Computed values

Ag5Co2Ru3 (R-3m) by r2SCAN meta-GGA → density of states within about 0.2 eV of the Fermi energy 0.712 states/eV per atom, spin polarisation near the Fermi level -66.95 %, maximum atom-resolved spin moment 2.095 Bohr magnetons
AlTa2C MAX phase, at 5 GPa by r2SCAN meta-GGA → density of states within about 0.2 eV of the Fermi energy 0.303 states/eV per atom
CoNi3Ge2Si2 (Pm) by DFT (PBEsol) → density of states within about 0.2 eV of the Fermi energy 0.303 states/eV per atom
NbCo4Pt (F-43m) by DFT (PBEsol) → density of states within about 0.2 eV of the Fermi energy 1.683 states/eV per atom, spin polarisation near the Fermi level -64.97 %, Hill shear modulus 102.6 GPa, Young's modulus (Voigt–Reuss–Hill average) 267.8 GPa, stiffness matrix element C11 365.8 GPa, stiffness matrix element C12 160.8 GPa